Relaxed structures from a DFT study of interstitial B near the interface of amorphous Al2O3 on amorphous InGa3Zn2O8

They can include metastable forms and reference structures, such as a clean host or a free molecule. Learned potentials proposed many of the starting structures, and made any amorphous part.

A periodic cell (Al52BGa30In10O158Zn20, charge +3), relaxed in r2SCAN:
271
Lattice="11 0 0 0 11 0 0 0 25.3497" pbc="T T T"
Ga 8.454 3.756 0
O 7.895 9.263 0.091
O 0.212 9.872 0.24
In 2.585 3.899 0.523
Zn 7.47 0.12 0.669
Zn 3.599 0.68 0.716
Ga 9.542 9 0.896
Ga 5.64 5.167 1.004
O 6.153 7.039 1.027
Ga 3.26 7.335 1.036
O 3.801 5.54 1.147
O 5.754 3.191 1.221
O 1.438 7.695 1.156
In 0.127 6.052 1.295
O 3.224 10.041 1.622
O 2.986 2.268 1.714
O 8.964 3.709 1.726
O 0.192 0.952 1.774
Zn 1.355 10.16 1.881
Zn 10.697 2.844 2.036
O 6.205 0.334 2.139
O 8.892 10.459 2.111
O 9.893 7.612 2.163
O 0.852 4.385 2.375
Ga 5.978 2.066 2.62
O 4.053 7.827 2.659
O 6.124 5.314 2.892
Ga 5.805 7.206 3.005
Ga 10.126 0.266 3.256
Zn 7.953 4.308 3.252
O 7.336 8.095 3.416
Ga 3.808 9.798 3.354
Ga 2.808 2.006 3.506
O 0.33 9.798 3.554
In 7.197 10.128 3.558
O 7.318 2.516 3.788
O 1.067 6.69 3.79
Ga 10.819 8.013 3.756
O 4.632 2.48 3.905
O 2.713 0.271 3.95
Zn 4.811 4.547 4.03
Ga 1.311 4.798 4.13
O 10.07 1.915 4.15
Zn 2.964 7.079 4.279
O 5.321 9.888 4.383
Zn 8.346 7.074 4.572
O 1.756 2.917 4.651
O 3.129 5.16 4.707
O 8.58 5.264 4.751
O 8.761 10.794 4.841
O 2.927 8.887 4.942
O 5.11 7.207 5.003
Ga 8.344 1.679 5.087
Zn 1.577 10.298 5.1
O 9.892 7.961 5.388
Ga 5.415 2.384 5.627
O 5.882 4.168 5.725
Zn 10.769 2.854 5.809
O 0.534 4.686 5.849
Ga 4.6 8.843 5.89
O 6.685 1.115 5.972
Zn 4.808 5.929 6.367
O 8.835 2.787 6.524
In 2.439 3.837 6.607
In 7.74 4.792 6.635
O 0.509 10.227 6.641
Zn 10.754 6.255 6.693
In 9.227 9.655 6.657
O 3.988 2.36 6.78
O 4.539 10.436 6.937
O 7.166 9.192 7.101
Ga 6.318 10.804 7.273
O 1.412 7.016 7.369
O 0.959 2.399 7.457
O 9.221 5.797 7.647
O 6.271 6.087 7.638
O 3.693 5.085 7.738
O 4.219 8.055 7.738
Ga 0.902 8.681 7.745
Zn 1.488 0.518 7.794
O 8.964 0.209 8.132
O 10.139 8.656 8.322
Ga 4.478 1.904 8.49
In 8.093 2.127 8.493
O 6.167 1.134 8.623
Ga 3.877 9.803 8.63
Zn 2.934 6.705 8.697
O 7.145 3.993 8.755
In 6.2 7.864 8.76
O 2.019 9.597 8.813
O 3.193 0.718 8.924
Ga 5.404 4.848 8.893
Ga 0.391 2.718 9.229
Zn 8.865 5.072 9.384
O 9.658 3.2 9.552
O 5.5 9.707 9.592
O 4.566 3.29 9.689
O 0.28 0.876 9.762
O 1.653 3.938 9.8
Ga 9.508 7.853 9.824
Ga 9.612 10.966 9.868
O 4.863 6.302 9.959
O 7.774 7.332 9.98
Zn 1.958 0.067 10.386
O 10.059 6.24 10.488
Zn 6.293 0.225 10.553
O 8.199 1.022 10.576
O 2.11 6.947 10.562
Ga 3.116 3.334 10.831
O 9.826 9.432 10.904
In 0.8 5.392 11.175
O 3.029 9.79 11.288
O 2.478 1.745 11.527
In 9.16 2.615 11.699
Zn 7.848 6.34 11.734
Ga 4.443 6.359 11.764
Ga 2.208 8.291 11.857
O 10.998 3.561 12.039
O 3.531 4.676 12.04
O 5.322 1.004 12.056
O 8.125 4.45 12.094
O 6.072 6.896 12.433
Zn 3.682 0.132 12.541
O 10.286 1.09 12.797
Ga 1.077 1.532 12.776
Ga 9.852 9.08 12.751
O 0.634 8.337 12.943
O 3.472 7.459 12.975
O 8.481 7.85 12.965
O 0.768 5.634 13.269
Ga 6.159 1.865 13.411
O 1.948 0.024 13.492
Ga 6.715 8.252 13.538
O 8.013 2.129 13.631
O 5.946 3.673 13.698
Al 0.171 4.078 13.811
Zn 4.058 4.141 13.788
Al 7.793 4.1 13.809
O 6.534 10.036 13.816
O 1.382 2.787 14.024
Al 0.748 7.066 14.212
O 9.688 10.054 14.315
O 9.53 4.095 14.546
Ga 9.43 0.981 14.556
O 7.471 5.584 14.829
Al 3.724 7.505 14.815
O 4.171 5.71 15.047
O 5.509 1.373 15.14
O 5.767 7.617 15.118
O 3.355 9.305 15.104
Al 1.972 10.458 15.142
O 10.332 7.287 15.201
O 2.072 6.851 15.306
Al 6.469 10.859 15.343
O 3.272 3.45 15.564
Al 5.848 5.79 15.648
Al 8.808 6.481 15.662
Al 9.931 8.994 15.725
Al 1.494 2.526 15.804
O 0.786 4.32 15.814
O 8.086 0.381 15.919
O 10.557 1.951 15.87
Al 2.481 5.158 15.883
O 2.27 0.938 16.049
O 8.311 8.214 16.074
O 0.609 9.649 16.071
Al 4.793 2.709 16.182
Al 9.915 3.656 16.334
O 5.831 4.13 16.532
O 5.748 9.818 16.564
Al 6.63 8.226 16.721
Al 4.068 9.358 16.741
O 8.215 2.941 16.929
O 9.106 5.262 16.95
O 4.068 7.647 17.038
O 6.735 6.38 17.204
Al 7.397 4.465 17.336
Al 8.065 1.281 17.454
O 2.504 5.35 17.646
O 4.328 1.913 17.662
O 2.894 10.157 17.675
O 1.623 2.611 17.773
Al 1.103 9.612 17.817
Al 2.699 1.006 17.888
O 10.476 3.608 18.229
Al 2.909 7.004 18.18
O 6.626 0.704 18.344
O 1.409 7.932 18.35
O 10.301 9.175 18.379
O 9.45 0.935 18.506
Al 0.024 1.88 18.542
Al 1.321 4.323 18.54
O 6.976 8.564 18.451
O 0.986 0.272 18.568
Al 7.349 6.863 18.912
Al 9.537 5.042 19.038
O 7.6 4.745 19.091
O 9.096 6.833 19.134
Al 10.78 7.527 19.134
Al 5.154 1.602 19.197
O 0.309 5.723 19.282
Al 6.482 10.102 19.294
Al 9.55 10.404 19.428
O 3.357 0.943 19.715
O 4.865 9.35 19.699
O 3.614 6.818 19.773
O 6.119 6.472 20.131
O 0.622 2.012 20.25
O 5.907 2.938 20.186
O 2.183 4.167 20.166
O 8.012 10.165 20.242
Al 1.24 0.259 20.422
Al 6.226 4.717 20.508
O 5.671 0.465 20.598
O 2.261 9.743 20.65
Al 5.071 7.85 20.676
Al 3.946 10.526 20.704
O 9.748 4.588 20.781
Al 3.099 5.542 20.844
O 10.604 10.585 20.787
O 0.046 7.742 20.911
Al 1.508 3.004 21.356
Al 0.171 5.598 21.4
Al 6.518 1.74 21.498
Al 1.942 8.193 21.529
O 4.531 4.792 21.585
O 8.244 2.103 21.747
O 1.821 6.345 21.754
O 6.369 8.581 21.759
Al 8.757 3.797 21.934
Al 7.675 9.673 21.917
O 7.273 4.788 22.009
O 3.757 8.071 21.968
O 1.237 0.542 22.253
O 2.901 2.48 22.343
O 0.612 4.065 22.446
Al 10.334 7.984 22.534
O 9.272 9.343 22.605
Al 10.748 10.561 22.56
O 4.032 10.881 22.573
Al 4.287 3.476 22.745
O 10.038 6.276 22.834
O 7.122 0.145 22.896
O 5.758 2.503 22.902
O 0.866 8.879 23.022
Al 2.665 0.88 23.14
Al 8.554 1.501 23.463
Al 6.857 5.694 23.461
O 9.274 3.374 23.606
Al 4.382 8.002 23.584
Al 5.481 10.779 23.64
O 5.535 6.715 23.841
O 10.064 0.627 23.855
O 8.066 6.84 24.127
Al 0.036 4.114 24.155
B 9.496 6.505 24.243
O 5.496 9.175 24.35
O 4.185 3.587 24.489
O 2.961 8.033 24.635
O 10.301 7.65 24.727
O 2.073 0.714 24.76
Al 5.775 2.624 24.816
O 6.788 4.487 24.801
Al 1.121 8.423 24.838
O 5.153 0.917 24.933
O 7.653 1.898 24.981
O 1.252 5.176 24.975
Al 6.751 7.964 24.972
O 9.719 5.32 25.067
O 0.273 2.728 25.244
Al 0.342 0.918 25.263

A periodic cell (Al52BGa30In10O158Zn20, charge +3), relaxed in r2SCAN:
271
Lattice="11 0 0 0 11 0 0 0 25.3497" pbc="T T T"
Ga 8.378 3.937 0.018
O 7.89 9.301 0.118
O 0.233 9.925 0.212
In 2.63 3.945 0.525
Zn 7.491 0.182 0.639
Zn 3.605 0.756 0.718
Ga 5.665 5.212 0.921
Ga 9.542 9.023 0.922
O 3.818 5.59 1.122
O 6.132 7.1 1.053
Ga 3.236 7.369 1.075
O 5.62 3.163 1.246
O 1.424 7.747 1.196
In 0.102 6.096 1.346
O 3.248 10.098 1.622
O 2.904 2.302 1.725
O 8.936 3.743 1.726
O 0.222 0.967 1.796
Zn 1.375 10.17 1.879
Zn 10.671 2.873 2.008
O 6.224 0.329 2.126
O 8.916 10.487 2.114
O 9.88 7.652 2.234
O 0.808 4.418 2.411
Ga 5.964 2.056 2.609
O 4.044 7.864 2.678
O 6.118 5.327 2.855
Ga 5.795 7.214 3.013
Zn 7.919 4.316 3.248
Ga 10.148 0.29 3.257
O 7.324 8.105 3.427
Ga 3.823 9.832 3.359
Ga 2.785 2.026 3.514
In 7.209 10.135 3.539
O 0.353 9.828 3.568
O 7.293 2.518 3.794
O 1.082 6.718 3.824
Ga 10.852 8.053 3.792
O 4.615 2.479 3.907
O 2.727 0.294 3.968
Zn 4.797 4.535 3.96
Ga 1.305 4.818 4.148
O 10.063 1.931 4.154
Zn 2.977 7.097 4.302
O 5.334 9.919 4.398
Zn 8.391 7.075 4.51
O 1.743 2.927 4.677
O 3.137 5.161 4.692
O 8.599 5.269 4.736
O 8.755 10.805 4.846
O 5.1 7.226 5.001
O 2.932 8.911 4.955
Ga 8.347 1.694 5.079
Zn 1.594 10.329 5.116
O 9.901 7.971 5.409
Ga 5.422 2.411 5.613
O 5.888 4.196 5.688
Zn 10.777 2.869 5.802
O 0.542 4.706 5.873
Ga 4.601 8.863 5.893
O 6.698 1.158 6.005
Zn 4.823 5.907 6.328
O 8.841 2.814 6.511
In 2.443 3.839 6.612
In 7.748 4.818 6.613
In 9.223 9.666 6.648
O 0.513 10.244 6.646
Zn 10.751 6.282 6.684
O 4.009 2.38 6.79
O 4.534 10.459 6.949
O 7.163 9.211 7.117
Ga 6.315 10.822 7.26
O 1.405 7.039 7.385
O 0.961 2.403 7.463
O 9.216 5.831 7.645
O 6.271 6.101 7.622
O 3.701 5.098 7.724
O 4.22 8.078 7.738
Zn 1.503 0.531 7.799
Ga 0.901 8.707 7.752
O 8.982 0.226 8.117
O 10.138 8.697 8.338
Ga 4.494 1.911 8.494
In 8.088 2.129 8.453
O 6.174 1.125 8.641
Ga 3.879 9.818 8.641
O 7.142 3.997 8.734
Zn 2.949 6.726 8.668
In 6.202 7.875 8.748
O 2.02 9.627 8.819
Ga 5.404 4.861 8.867
O 3.2 0.743 8.952
Ga 0.384 2.727 9.228
Zn 8.867 5.064 9.36
O 9.641 3.193 9.529
O 5.482 9.692 9.623
O 4.578 3.306 9.685
O 0.277 0.892 9.783
O 1.659 3.954 9.774
Ga 9.503 7.854 9.814
Ga 9.625 10.947 9.845
O 4.859 6.31 9.94
O 7.769 7.344 9.981
Zn 1.95 0.094 10.402
O 10.052 6.237 10.479
O 2.105 6.982 10.543
Zn 6.301 0.206 10.55
O 8.205 0.986 10.572
Ga 3.121 3.354 10.808
O 9.844 9.426 10.909
In 0.82 5.425 11.13
O 3.008 9.815 11.31
O 2.485 1.792 11.562
In 9.138 2.575 11.659
Zn 7.872 6.325 11.719
Ga 4.461 6.359 11.742
O 10.998 3.544 11.933
Ga 2.207 8.301 11.858
O 5.329 1.011 12.042
O 3.514 4.695 12.029
O 8.177 4.437 12.102
O 6.091 6.873 12.419
Zn 3.688 0.159 12.534
O 10.306 1.132 12.823
Ga 1.095 1.589 12.814
Ga 9.866 9.063 12.751
O 3.484 7.453 12.947
O 8.502 7.826 12.96
O 0.653 8.332 12.972
O 0.692 5.636 13.253
Ga 6.165 1.868 13.395
O 1.961 0.083 13.503
Ga 6.734 8.237 13.514
O 8.017 2.127 13.629
Al 0.056 4.069 13.638
O 5.955 3.677 13.665
Zn 4.067 4.134 13.762
Al 7.802 4.085 13.804
O 6.55 10.023 13.78
O 1.279 2.887 14.086
Al 0.738 7.048 14.235
O 9.699 10.04 14.309
Ga 9.442 0.966 14.556
O 9.558 4.083 14.57
O 7.485 5.577 14.797
Al 3.734 7.484 14.767
O 4.192 5.696 15.027
O 5.519 1.361 15.118
O 5.753 7.605 15.081
O 3.326 9.277 15.078
Al 1.964 10.464 15.129
O 10.337 7.275 15.245
O 2.092 6.796 15.291
Al 6.486 10.847 15.307
O 3.281 3.425 15.532
Al 5.867 5.77 15.617
Al 8.798 6.468 15.675
Al 9.92 8.993 15.745
O 8.102 0.343 15.904
O 10.548 1.921 15.882
Al 1.454 2.516 15.852
Al 2.56 5.132 15.912
O 2.265 0.936 16.05
O 8.287 8.204 16.048
O 0.612 9.656 16.051
Al 4.795 2.684 16.167
O 0.852 4.295 16.188
Al 9.894 3.602 16.373
O 5.832 4.109 16.5
O 5.739 9.818 16.514
Al 6.595 8.213 16.682
Al 4.064 9.361 16.693
O 8.181 2.885 16.898
O 9.062 5.213 16.939
O 4.119 7.67 17.071
O 6.735 6.365 17.163
Al 7.387 4.413 17.324
Al 8.082 1.231 17.446
O 4.338 1.906 17.658
O 2.684 5.328 17.671
O 2.924 10.16 17.665
O 1.608 2.54 17.831
Al 1.117 9.611 17.786
Al 2.704 0.996 17.903
Al 1.213 4.356 18.236
Al 2.913 7.014 18.153
O 6.635 0.66 18.316
O 10.37 3.489 18.261
O 1.436 7.957 18.302
O 10.273 9.13 18.298
O 6.937 8.555 18.408
O 9.436 0.856 18.53
O 0.983 0.218 18.596
Al 0.009 1.833 18.607
O 0.192 5.755 18.733
Al 7.313 6.853 18.865
Al 9.532 5.048 18.988
Al 10.767 7.467 18.993
O 7.596 4.706 19.072
Al 5.174 1.586 19.187
O 9.032 6.841 19.168
Al 6.498 10.091 19.269
Al 9.545 10.315 19.424
O 3.366 0.912 19.708
O 3.46 6.89 19.833
O 4.975 9.294 19.87
O 5.984 6.396 19.97
O 1.891 4.282 20.129
O 5.946 2.89 20.175
O 0.579 1.919 20.314
O 7.998 10.048 20.26
Al 1.252 0.184 20.439
Al 6.197 4.659 20.43
O 5.675 0.452 20.551
Al 4.969 7.713 20.618
O 2.319 9.691 20.652
Al 3.974 10.532 20.732
O 9.848 4.678 20.778
Al 3.008 5.485 20.79
O 0.112 7.557 20.797
O 10.625 10.444 20.784
Al 1.433 3.025 21.324
Al 6.547 1.655 21.548
O 4.475 4.747 21.453
Al 2.039 8.137 21.519
Al 0.228 5.573 21.592
O 8.247 2.183 21.8
O 6.749 8.042 21.826
Al 8.722 3.932 21.903
O 7.281 4.987 21.884
O 1.881 6.315 21.874
Al 7.684 9.561 21.943
O 3.853 8.061 22.011
O 1.254 0.453 22.26
O 2.874 2.5 22.254
Al 10.368 8 22.33
O 0.615 4.04 22.538
O 9.294 9.316 22.62
Al 10.748 10.546 22.577
O 4.018 10.913 22.575
O 6.978 0.03 22.741
Al 4.284 3.482 22.698
Al 6.936 6.496 22.79
O 5.748 2.51 22.874
O 10.081 6.36 22.885
O 0.86 8.807 22.975
Al 2.655 0.931 23.123
Al 8.727 1.738 23.514
O 9.264 3.519 23.59
Al 4.362 7.973 23.664
Al 5.445 10.817 23.664
O 10.097 0.669 23.827
O 5.565 6.725 23.848
O 8.09 6.964 24.091
Al 0.002 4.137 24.232
B 9.499 6.604 24.287
O 5.507 9.183 24.304
O 4.131 3.587 24.435
O 2.927 8.047 24.658
O 2.082 0.82 24.753
Al 5.788 2.709 24.809
Al 1.08 8.423 24.841
O 5.166 0.966 24.94
O 7.683 1.905 24.943
O 6.71 4.458 24.861
O 10.31 7.676 24.87
O 1.22 5.184 25.038
Al 6.757 7.988 25.025
O 9.683 5.399 25.102
Al 0.356 0.932 25.287
O 0.154 2.728 25.277

A periodic cell (Al52BGa30In10O158Zn20, charge +3), relaxed in r2SCAN:
271
Lattice="11 0 0 0 11 0 0 0 25.3497" pbc="T T T"
O 7.904 9.225 0.076
O 0.177 9.803 0.254
Zn 7.492 0.078 0.646
In 2.68 3.885 0.557
Zn 3.533 0.655 0.664
Ga 9.525 8.901 0.919
Ga 5.684 5.148 0.98
O 6.19 7.01 0.989
O 3.842 5.526 1.141
Ga 3.215 7.305 1.051
O 1.393 7.602 1.145
O 5.726 3.166 1.187
In 0.021 5.982 1.226
O 3.213 10.024 1.618
O 2.97 2.232 1.718
O 8.963 3.769 1.684
O 0.214 0.868 1.8
Zn 1.344 10.096 1.869
Zn 10.676 2.786 2.026
O 6.22 0.317 2.113
O 8.892 10.404 2.114
O 9.861 7.539 2.241
O 0.782 4.372 2.401
Ga 5.974 2.045 2.591
O 4.056 7.809 2.646
O 6.134 5.3 2.873
Ga 5.806 7.191 2.96
Zn 7.965 4.298 3.229
Ga 10.136 0.214 3.254
O 7.315 8.087 3.401
Ga 3.808 9.79 3.35
Ga 2.801 1.982 3.513
In 7.197 10.118 3.546
O 0.343 9.751 3.569
O 7.322 2.502 3.754
Ga 10.859 7.969 3.775
O 4.636 2.465 3.889
O 1.117 6.68 3.875
O 2.73 0.255 3.972
Zn 4.82 4.53 4.003
O 10.07 1.887 4.127
Ga 1.302 4.786 4.127
Zn 3.006 7.055 4.303
O 5.324 9.889 4.382
Zn 8.391 7.057 4.479
O 1.746 2.891 4.656
O 3.142 5.112 4.706
O 8.605 5.252 4.726
O 8.761 10.776 4.84
O 2.938 8.877 4.945
O 5.095 7.201 4.999
Ga 8.355 1.674 5.058
Zn 1.581 10.275 5.103
O 9.899 7.932 5.404
Ga 5.425 2.385 5.609
O 5.905 4.167 5.705
Zn 10.794 2.83 5.784
O 0.547 4.671 5.863
Ga 4.602 8.845 5.89
O 6.699 1.123 5.962
Zn 4.837 5.905 6.348
O 8.851 2.785 6.495
In 2.454 3.835 6.597
In 7.766 4.802 6.61
O 0.508 10.217 6.643
Zn 10.763 6.265 6.654
In 9.239 9.642 6.652
O 4.011 2.365 6.781
O 4.546 10.444 6.941
O 7.176 9.2 7.113
Ga 6.327 10.813 7.252
O 1.404 7.02 7.402
O 0.977 2.385 7.463
O 9.237 5.807 7.635
O 6.292 6.095 7.628
O 3.714 5.086 7.732
O 4.228 8.07 7.746
Zn 1.511 0.511 7.793
Ga 0.903 8.688 7.767
O 8.989 0.213 8.126
O 10.145 8.701 8.37
Ga 4.505 1.914 8.49
In 8.112 2.126 8.456
O 6.19 1.131 8.618
Ga 3.891 9.819 8.639
O 7.162 3.992 8.74
Zn 2.958 6.716 8.671
In 6.218 7.875 8.749
O 2.027 9.639 8.802
Ga 5.427 4.858 8.876
O 3.221 0.741 8.956
Ga 0.398 2.724 9.225
Zn 8.89 5.071 9.357
O 9.657 3.195 9.535
O 5.501 9.7 9.614
O 4.592 3.305 9.688
O 0.284 0.893 9.794
O 1.663 3.959 9.784
O 4.882 6.311 9.949
Ga 9.513 7.873 9.857
Ga 9.635 10.946 9.857
O 7.778 7.355 9.997
Zn 1.964 0.111 10.404
Zn 6.316 0.215 10.543
O 10.055 6.242 10.495
O 2.113 6.994 10.547
O 8.216 0.998 10.577
Ga 3.134 3.368 10.811
O 9.839 9.441 10.952
In 0.829 5.435 11.136
O 3.024 9.826 11.299
O 2.489 1.812 11.568
In 9.14 2.585 11.675
Zn 7.885 6.34 11.734
Ga 4.484 6.379 11.75
Ga 2.222 8.317 11.861
O 5.355 1.024 12.04
O 10.987 3.564 11.952
O 3.528 4.715 12.027
O 8.177 4.454 12.129
O 6.109 6.89 12.442
Zn 3.711 0.175 12.521
Ga 1.104 1.604 12.831
Ga 9.876 9.092 12.81
O 10.314 1.134 12.854
O 3.504 7.476 12.952
O 8.527 7.829 13.003
O 0.67 8.362 12.979
O 0.702 5.662 13.261
Ga 6.179 1.876 13.405
O 1.996 0.102 13.5
Ga 6.759 8.246 13.55
O 8.031 2.159 13.646
O 5.953 3.683 13.697
Al 0.05 4.102 13.65
Al 7.793 4.106 13.829
Zn 4.073 4.173 13.766
O 6.568 10.034 13.799
O 1.267 2.913 14.095
Al 0.76 7.081 14.238
O 9.709 10.045 14.39
Ga 9.453 0.974 14.59
O 9.559 4.151 14.605
O 7.484 5.588 14.845
Al 3.761 7.514 14.779
O 4.207 5.726 15.038
O 5.516 1.37 15.12
O 5.793 7.619 15.118
O 3.396 9.311 15.086
Al 2.026 10.492 15.129
O 2.114 6.832 15.288
O 10.376 7.295 15.27
Al 6.491 10.858 15.324
O 3.278 3.469 15.528
Al 5.868 5.803 15.662
Al 8.839 6.479 15.658
Al 9.968 8.995 15.849
O 8.086 0.411 15.911
O 10.542 1.97 15.911
Al 1.454 2.557 15.857
Al 2.565 5.172 15.919
O 2.262 0.982 16.04
O 0.684 9.665 16.032
Al 4.805 2.727 16.149
O 8.317 8.188 16.096
O 0.846 4.335 16.203
Al 9.886 3.652 16.393
O 5.833 4.145 16.532
O 5.801 9.817 16.557
Al 6.638 8.199 16.745
Al 4.122 9.374 16.718
O 8.177 2.962 16.961
O 9.07 5.291 16.996
O 4.154 7.675 17.061
O 6.726 6.37 17.256
Al 7.381 4.508 17.366
Al 8.044 1.287 17.455
O 4.335 1.955 17.628
O 2.959 10.219 17.62
O 2.654 5.364 17.683
Al 1.214 9.648 17.743
O 1.608 2.571 17.83
Al 2.723 1.044 17.89
Al 1.19 4.399 18.23
Al 2.995 7.025 18.188
O 10.252 9.082 18.171
O 6.6 0.696 18.315
O 10.387 3.509 18.274
O 1.522 7.997 18.269
O 9.447 0.864 18.456
O 6.97 8.537 18.472
O 0.977 0.213 18.578
Al 0.017 1.826 18.553
O 0.074 5.828 18.671
Al 7.306 6.864 19.041
Al 10.927 7.541 18.971
O 7.679 4.839 19.126
Al 9.553 4.969 19.054
Al 5.151 1.591 19.157
Al 6.437 10.092 19.277
Al 9.518 10.316 19.328
O 3.409 0.96 19.66
O 4.818 9.335 19.668
O 3.518 6.842 19.838
O 8.96 7.069 19.808
O 5.931 2.93 20.126
O 5.986 6.411 20.121
O 1.821 4.335 20.163
O 7.985 10.179 20.178
O 0.543 1.904 20.274
Al 1.126 0.152 20.455
O 5.664 0.439 20.572
Al 6.126 4.687 20.551
O 2.252 9.729 20.645
O 0.23 7.643 20.736
Al 4.985 7.842 20.677
O 10.559 10.345 20.715
Al 3.908 10.529 20.676
O 9.905 4.603 20.794
Al 2.995 5.524 20.845
Al 1.408 2.982 21.295
Al 9.595 7.606 21.447
Al 6.513 1.714 21.453
O 4.426 4.683 21.507
O 8.236 2.061 21.647
Al 1.885 8.194 21.632
O 6.369 8.524 21.649
Al 0.282 5.497 21.726
Al 7.606 9.675 21.847
Al 8.771 3.755 21.852
O 7.285 4.773 21.965
O 1.862 6.302 21.953
O 3.735 8.091 21.995
O 2.814 2.409 22.247
O 1.099 0.42 22.252
O 9.167 9.039 22.366
O 0.607 3.938 22.568
Al 10.705 10.204 22.552
O 3.981 10.891 22.551
Al 4.209 3.377 22.697
O 9.979 6.364 22.708
O 5.727 2.472 22.843
O 7.087 0.113 22.85
O 0.912 8.873 23.049
Al 2.536 0.811 23.091
Al 8.566 1.427 23.392
O 9.23 3.257 23.509
Al 6.867 5.649 23.452
Al 4.351 7.939 23.603
Al 5.431 10.761 23.613
O 9.958 0.377 23.787
O 5.524 6.656 23.796
B 9.504 6.54 24.144
O 8.056 6.834 24.07
Al 10.959 3.933 24.228
O 5.499 9.135 24.287
O 4.157 3.525 24.435
O 1.986 0.753 24.741
O 2.945 7.959 24.656
Al 5.761 2.587 24.775
O 6.789 4.43 24.767
Al 1.04 8.333 24.778
O 5.122 0.888 24.915
O 7.639 1.84 24.93
O 9.698 5.233 24.879
O 10.3 7.514 24.874
Al 6.765 7.944 24.925
O 1.201 4.949 25.035
Al 0.228 0.758 25.249
O 10.908 2.538 25.287
Ga 8.46 3.657 25.3
